Simulation summary

| crystal | system | functional | remark | core-level Si 2p binding-energy shift (relative to the same atom without the defect) [eV] |
|---|---|---|---|---|
| SiO2 on Si(111) | Si atom (bonded to 4 Si at 2.31 to 2.35 Å; 4.0 Å from the defect's centre; 4.2 Å into the Si from the interface) at a Si vacancy (charge -1; spin moment 1 μB; 0.9 Å into the Si from the interface) in a stack | HSE06 ΔSCF | atoms' shifts narrowly missed their lab check; one small model of the interface; the mean of any spin-split line; the carrier is trapped on other atoms nearby; the frozen core made Si's shifts 12% too large in test molecules; not converged with the cell's size | -0.54 |